Computed values

crystal & case & theory & remark & C_Q (e²qQ/h) of ¹⁷O [MHz] & quadrupole asymmetry parameter η \\
\hline
amorphous InGaZnO4 generated with a cooling rate of 3 K/ps & O atom (neighbours Ga at 1.81 Å (which has 4 O), Zn at 1.90 Å (4 O), In at 2.08 Å (4 O); 2.91 Å from the defect) at interstitial H (charge -1; as H on metal; nearest metals In at 1.8 Å, Ga at 2.7 Å, Zn at 2.9 Å, Ga at 2.9 Å and In at 2.9 Å) & LAK on r2SCAN geometries & such values missed their lab check; a learned potential made the glass; usually not the lowest form at this charge; includes a lasting rearrangement of the glass & 4.38 & 0.74 \\